Calculated properties

compound; symmetry; system; theory; remark; D(E) averaged from about 0.2 eV below to about 0.2 eV above EF [states/eV per atom]
Pd2Au5Ag2; -; slab model of the (001) surface, thickness ≈ 8 Å, indices referred to the ordered cell, Hg substituted for the outermost Au; HSE; -; 0.244
LiO2; Pa-3; (001) surface, 9.6 Å film; BEEF-vdW; -; 1.044
monoclinic HfTa2Nb2C5(001) slab; C2/m, monoclinic; t_film = 10.0 Å; GGA-PBEsol; -; 0.373
tetragonal TiIr2In(110) slab; P4/mmm, tetragonal; t_film = 8.4 Å; mBEEF; -; 0.646
Ti5O2; -; slab model of the (001) surface, t ≈ 8 Å, outermost Ti atoms replaced with Zr; rev-vdW-DF2; -; 0.841
tetragonal CaRhSiN(100) slab; P4/nmm, tetragonal; t_film = 7.7 Å; rVV10; doubtful; 0.267
La3RhPt2In3; P-62m; (10-10) surface, 6.6 Å film; r2SCAN+SOC; -; 0.641
ThPb3; -; slab model of the (111) surface, t ≈ 11 Å, outermost Pb atoms replaced with Bi; optB86b-vdW; doubtful; 0.753
cubic NiSeS(001) slab; P2_13, cubic; t_film = 14.2 Å; HSE; -; 0.276
trigonal LaAu2ZnGa2(11-20) slab; P-3m1, trigonal; t_film = 6.6 Å; HSEsol; -; 0.561
Ti3Ni2Si4; C2/m; (001) surface, 20.4 Å film; AM05; -; 0.543
rhombohedral Pd2AuSn4(10-11) slab; R-3m, rhombohedral; t_film = 7.5 Å; r²SCAN; -; 0.358